formula; symmetry; functional; formation energy [eV/atom]
GaLu2; I4/mmm; optPBE-vdW; -0.37
InLuS2; R3m; N12; -1.23